Computed values

[r²SCAN] Co2Mn3O8 (C2/m), neutral Mn vacancy (site 1 of 2), 26-atom cell: net spin moment of the cell = 1 μB, largest spin moment on one atom = 2.841 μB
[r²SCAN] hexagonal KLuO2 (P63/mmc, No. 194), H_i^{×}, cell size N_atoms = 32: net spin moment of the cell = 1 μB, largest spin moment on one atom = 0.259 μB
[mTASK] BeCu2SiS4 (I-42m), I substituting for S, 1 in 20: net spin moment of the cell = 1 μB, largest spin moment on one atom = 0.306 μB
[mBEEF] AlSb, Pb_Al, 1/27 substitution (remark: doubtful): net spin moment of the cell = 0.243 μB, largest spin moment on one atom = 0.027 μB
[r²SCAN] tetragonal CuPS3 (P42/mnm, No. 136), Pt_Cu, 12.5% Pt-doped: net spin moment of the cell = 1 μB, largest spin moment on one atom = 0.341 μB
[GGA-PBEsol] LiNbO3-type MgTiO3, Ir_Mg, 1/8 substitution: net spin moment of the cell = 1 μB, largest spin moment on one atom = 0.104 μB
[TPSSh] rhombohedral Ba2LaRuO6 (R-3, No. 148), Se_Ru, 1/4 substitution (remark: not the ground state): net spin moment of the cell = 4 μB, largest spin moment on one atom = 0.953 μB
[r2SCAN+D3(BJ)-ATM] As2SSe2 (C2/m), Cl substituting for Se (3-fold site), 1 in 12: net spin moment of the cell = 1 μB, largest spin moment on one atom = 0.173 μB
[r2SCAN+rVV10] tetragonal FeGa3 (P42/mnm, No. 136), Na_Fe, 1/8 substitution (remark: doubtful): net spin moment of the cell = 1.072 μB, largest spin moment on one atom = 1.223 μB
[r2SCAN+D4] rhombohedral Al4B3P3As4 (R3m, No. 160), V_As^{×} (site 3 of 4), cell size N_atoms = 56: net spin moment of the cell = 1 μB, largest spin moment on one atom = 0.376 μB
[r2SCAN+rVV10] K2NiF4-type Ca2SiO4, H_O (next to 2 Si), 1/20 substitution: net spin moment of the cell = 1 μB, largest spin moment on one atom = 0.106 μB
[mTASK] FrRb4H5 (Immm), O substituting for H (site 1 of 3), 1 in 15: net spin moment of the cell = 1 μB, largest spin moment on one atom = 0.774 μB